Computed values

HSE06 hybrid DFT run on 2H-MoSe2 [P63/mmc], Ti on Mo's site, with the pure elements as reservoirs (remark: a lower state may be missing; a hybrid suits this metal reservoir poorly; not checked against measurements) finished: charge-state 0 formation energy (E_F at the VB maximum) = -0.48 eV